Crystal	Space group	System	Method	Result
ZrTeO4	P2_1/c	-	r²SCAN	modulus of rigidity 25 GPa; Young's modulus 63 GPa
OsC3O3F2	P31	-	r²SCAN	energy above the convex hull of competing phases 22 meV/atom
Li2MgSiTe4	I-42m	-	r²SCAN+rVV10	modulus of rigidity 12 GPa; Young's modulus 32 GPa
MgSc2Si2O8	P2_1/c	-	r²SCAN	theoretical band gap 5.23 eV
Sn5As6	P-3m1	no spin	r²SCAN	ρ 5.93 g/cm^3; energy of cohesion 2.99 eV/atom; electronic density of states at the Fermi level N(E_F) 0.351 per eV per atom
antiperovskite Sr3SnO (211) surface	-	-	r²SCAN+rVV10	WF 2.24 eV
wadeite-type K2Si4O9	-	-	HSE06	theoretical band gap 6.73 eV
MnAlSi (111) surface	P4/nmm	-	r²SCAN	WF 4.45 eV